| crystal | symmetry | functional | remark | mixing energy relative to LiTaO$_{3}$ and NaTaO$_{3}$ in the R-3c structure [meV/atom] |
|---|---|---|---|---|
| NaLi$_{3}$Ta$_{4}$O$_{12}$ | R32 | SevenNet-0 (machine-learned potential) | doubtful: the cell and its end members may not have kept one structure | 9.253 |